First-principles data

Pd_6/(2×2)-O/Ru(0001) (θ_O = 0.25 ML, O at hcp sites), lowest flat-lying form by r2SCAN+rVV10 (remark: the slab's magnetism may be an artefact) => shortest intracluster Pd–Pd distance 2.69 Å, d_min(Ru_surf) 2.61 Å, cluster net charge from Bader analysis -0.39 e, total Hirshfeld spin moment of the cluster 0.0 μB, cluster adhesion energy referenced to the unrelaxed gas-phase cluster in its supported shape (positive means bound) 15.26 eV
Rh(111) with adsorbed BH2Cl by detailed balance with unit sticking on r2SCAN+rVV10//rev-vdW-DF2 (remark: the same calculation in rev-vdW-DF2 missed its lab check on binding energies; some starts fell apart, so it may be short-lived; the slab's lower magnetic state isn't used) => log10 of the rate constant for desorption in s⁻¹ at 200 °C -12.1, log10 of the rate constant for desorption in s⁻¹ at 300 °C -7.1, log10 of the rate constant for desorption in s⁻¹ at 400 °C -3.6
baddeleyite (O2Zr), V_Zr-F_O complex, charge -3, on the O site with 3 Zr at 2.05 to 2.16 Å, atom: Zr with 6 O at 2.06 to 2.25 Å and 1 F at 2.18 Å, 2.2 Å from the defect by r2SCAN ΔSCF (remark: such values missed their lab check, which had only other elements) => Zr 3d BE shift vs. pristine crystal -0.34 eV, initial-state contribution to the Zr 3d core-level shift relative to the perfect crystal -0.36 eV, final-state relaxation contribution to the Zr 3d BE shift from the perfect-lattice value 0.02 eV
HfO4Zr (No. 7), H_i-C_O complex, polar orthorhombic phase, Hf and Zr in alternate (001) planes, charge +1, at a 3-fold site of O, C1 symmetry, local vibrational mode: the highest of 4, mainly a stretch of C-H by DFT-r2SCAN (remark: the structure may be metastable in r2SCAN) => anharmonic fundamental frequency in the independent-mode approximation 2930 1/cm, first-overtone band position including anharmonicity 5739 1/cm, anharmonic fundamental ν01 after H → D isotopic substitution 2169 1/cm, anharmonic H/D frequency ratio 1.351, relative frequency shift due to anharmonicity Δν_anh/ν_harm -4.0 %